{"formula": "Ge2 Si3 Sn3", "sg": "P3m1", "case": "neutral V_Si defect (site 3 of 3), calculated in a cell of 32 atoms", "xc": "vdW-DF3-opt1", "calculated electronic gap between occupied and empty levels [eV]": 0.000}
{"formula": "N7 Sc4 Y3", "sg": "Imm2", "case": "Si_N defect (site 3 of 7), substitution level 1/14", "xc": "r2SCAN", "calculated electronic gap between occupied and empty levels [eV]": 0.000}
{"formula": "Al2 Ga3 N2 P3", "sg": "Cm", "xc": "AM05", "calculated electronic gap between occupied and empty levels [eV]": 0.195}
{"formula": "As1 Ga3 P1 Sb1", "sg": "P3m1", "case": "Se_P defect (site 1 of 2), substitution level 1/8", "xc": "HSE06", "calculated electronic gap between occupied and empty levels [eV]": 0.000}
{"formula": "Ge1 S1 Se7 Sn3", "sg": "P3m1", "case": "neutral V_Se defect (site 3 of 7), calculated in a cell of 48 atoms", "xc": "optB88-vdW", "calculated electronic gap between occupied and empty levels [eV]": 0.000}
{"formula": "Cr2 O8 Sr3", "sg": "C2", "case": "neutral V_Sr defect (8-fold site), calculated in a cell of 26 atoms", "xc": "HSE12s", "calculated electronic gap between occupied and empty levels [eV]": 2.918, "total magnetic moment per cell [μ_B]": 2, "highest spin magnetic moment among all atomic sites [μ_B]": 1.019}
{"formula": "Ga3 In1 Sb4", "sg": "R3m", "case": "neutral V_Sb defect (site 1 of 8), calculated in a cell of 48 atoms", "xc": "LDA", "calculated electronic gap between occupied and empty levels [eV]": 0.000}
{"formula": "Al3 As4 B3 Sb2", "sg": "P3m1", "xc": "r2SCAN", "calculated electronic gap between occupied and empty levels [eV]": 0.000}
{"formula": "Mg2SiO4", "sg": "P-3m1", "case": "Pd substituting for Si, 1 in 6", "xc": "HSE06", "calculated electronic gap between occupied and empty levels [eV]": 3.379}
{"formula": "Hg3 S1 Te3 Zn1", "sg": "R3m", "xc": "optPBE-vdW", "calculated electronic gap between occupied and empty levels [eV]": 0.049}
{"formula": "Cd1 Hg6 Se1 Te6", "sg": "Imm2", "case": "Ga_Hg defect (site 1 of 3), substitution level 1/12", "xc": "N12", "calculated electronic gap between occupied and empty levels [eV]": 0.000}
{"formula": "Al2 As1 In2 Sb3", "sg": "Cm", "case": "Te_As defect (next to 3 Al and 1 In), substitution level 1/6", "xc": "r2SCAN+D3(BJ)-ATM", "calculated electronic gap between occupied and empty levels [eV]": 0.000}
{"formula": "Mg1 O3 V1", "sg": "Cmcm", "xc": "GW (G0W0@r2SCAN)", "calculated electronic gap between occupied and empty levels [eV]": 3.710}
{"formula": "Ge1 S2 Se2 Sn1", "sg": "P3m1", "case": "neutral Ge_i defect, calculated in a cell of 24 atoms", "xc": "PBEsol+D3(BJ)", "calculated electronic gap between occupied and empty levels [eV]": 0.000}
{"formula": "Br2 Li5 N1", "sg": "Immm", "case": "neutral Br_i defect, calculated in a cell of 40 atoms", "xc": "DSH", "calculated electronic gap between occupied and empty levels [eV]": 3.575, "total magnetic moment per cell [μ_B]": 1, "highest spin magnetic moment among all atomic sites [μ_B]": 0.607}
{"formula": "Al6 As4 P1 Sb1", "sg": "Pm", "case": "neutral V_Al defect (next to 3 As and 1 Sb), calculated in a cell of 24 atoms", "xc": "HSE06", "calculated electronic gap between occupied and empty levels [eV]": 0.000}
{"formula": "Cd1 Cu2 Ge1 S2 Te2", "sg": "C2", "xc": "vdW-DF-C09", "calculated electronic gap between occupied and empty levels [eV]": 0.180}
{"formula": "hexagonal WO3", "sg": "P6/mmm", "case": "Ag substituting for W, 16.7% Ag", "xc": "LDA", "remark": "doubtful: the moment doesn't fit the electron count, so bands are partly filled on this k-mesh", "calculated electronic gap between occupied and empty levels [eV]": 0.000}
{"formula": "orthorhombic LaGaO3", "sg": "Pnma", "case": "Co_Ga defect, substitution level 1/8", "xc": "HSE06", "remark": "doubtful: two programs disagree under PBEsol", "calculated electronic gap between occupied and empty levels [eV]": 2.934, "total magnetic moment per cell [μ_B]": 4, "highest spin magnetic moment among all atomic sites [μ_B]": 3.161}
{"formula": "wurtzite-stannite Cu2ZnSnS4", "xc": "GW (G0W0@r2SCAN)", "calculated electronic gap between occupied and empty levels [eV]": 0.487}
{"formula": "InGa6AlP8", "sg": "P1", "case": "neutral Ga vacancy (site 4 of 6), 32-atom cell", "xc": "LDA", "calculated electronic gap between occupied and empty levels [eV]": 0.000}
{"formula": "rock-salt PbTe", "sg": "Fm-3m", "case": "Mo_Pb defect, substitution level 1/16", "xc": "PBEsol", "remark": "doubtful: the moment doesn't fit the electron count, so bands are partly filled on this k-mesh", "calculated electronic gap between occupied and empty levels [eV]": 0.000}
{"formula": "Ag8 Ca3", "sg": "Im-3m", "case": "In_Ag defect (6-fold site), substitution level 1/32", "xc": "PBEsol", "calculated electronic gap between occupied and empty levels [eV]": 0.000}
{"formula": "Ba1 Ca2 Mg1 O8 Si2", "sg": "P-3", "case": "Fe_Si defect, substitution level 1/6", "xc": "HSE06", "calculated electronic gap between occupied and empty levels [eV]": 1.512, "total magnetic moment per cell [μ_B]": 4, "highest spin magnetic moment among all atomic sites [μ_B]": 3.339}
{"formula": "F1 Fe1 O3 Se1", "sg": "P21/c", "case": "neutral V_Se defect, calculated in a cell of 48 atoms", "xc": "HSE06", "remark": "not the ground state", "calculated electronic gap between occupied and empty levels [eV]": 0.852, "total magnetic moment per cell [μ_B]": 38, "highest spin magnetic moment among all atomic sites [μ_B]": 4.203}
{"formula": "Hf1 Se8 Sn1 Zr2", "sg": "P-3m1", "case": "vanadium atom occupying a Hf lattice site, substitution level 1/4", "xc": "r2SCAN", "calculated electronic gap between occupied and empty levels [eV]": 0.000}
{"formula": "Ge12 In1 Si8 Sn11", "sg": "Cm", "xc": "HSE06", "calculated electronic gap between occupied and empty levels [eV]": 0.000}
{"formula": "SrVP2O8", "sg": "C2/m", "case": "neutral O vacancy (site 3 of 3), 48-atom cell", "xc": "HISS", "calculated electronic gap between occupied and empty levels [eV]": 3.121, "total magnetic moment per cell [μ_B]": 4, "highest spin magnetic moment among all atomic sites [μ_B]": 0.857}
{"formula": "Hg4 S1 Te3", "sg": "R3m", "case": "In_Hg defect (site 4 of 4), substitution level 1/16", "xc": "MS0", "calculated electronic gap between occupied and empty levels [eV]": 0.000}
{"formula": "Hf4ZrSTe9", "case": "sheet", "xc": "HSE06", "calculated electronic gap between occupied and empty levels [eV]": 0.000}
{"formula": "tetradymite-type Sb2SeTe2", "xc": "r2SCAN+D3(BJ)", "calculated electronic gap between occupied and empty levels [eV]": 0.194}
{"formula": "Mg1 Sn4 Te5", "sg": "C2/m", "case": "Bi_Sn defect (site 2 of 2), substitution level 1/12", "xc": "rev-vdW-DF2", "calculated electronic gap between occupied and empty levels [eV]": 0.000}